Simulation summary

orthorhombic K2NaAlP2 (space group Ibam)
functional: HSE06 under pressure (with r2SCAN+rVV10's cells and pressures)
HSE06 band gap volume deformation potential: -6.02 eV
change in the lowest direct HSE06 energy gap per unit volumetric strain: -5.89 eV

Ba3AlSb3 (space group Cmce)
functional: HSE06, on r2SCAN+rVV10's cells
HSE06 band gap volume deformation potential: 1.36 eV
pressure coefficient of the HSE06 band gap: -39.3 meV per GPa

orthorhombic cesium stannate (space group Cmcm)
functional: HSE06, on r2SCAN+rVV10's cells
HSE06 band gap volume deformation potential: -4.47 eV
pressure coefficient of the HSE06 band gap: 88.9 meV per GPa

orthorhombic CsRbTe (space group Pnma)
functional: HSE06 under pressure (with r2SCAN's cells and pressures)
HSE06 band gap volume deformation potential: -3.04 eV
change in the lowest direct HSE06 energy gap per unit volumetric strain: -3.04 eV